Crystal & Space group & Case & Functional & Remark & Total-energy difference E − E(ordered Fm$\bar{3}$m) [meV/atom] \\
\hline
W$_{2}$TiTa & P4/mmm & - & RPA@r²SCAN & - & 19.85 \\
Rh2AgGe & P4/mmm & P4/mmm order with 67% unlike pairs & HISS+SOC & doubtful: it includes the strain energy of another functional's geometry & 92.08 \\
BiInBa$_{2}$O$_{6}$ & P4/mmm & ordered, space group P4/mmm, 67% unlike pairs & MS0 & - & 13.79 \\
Ir$_{2}$FeIn & P4/mmm & ordered, space group P4/mmm, 33% unlike pairs & r²SCAN & doubtful: it includes the strain energy of another functional's geometry & 2.000 \\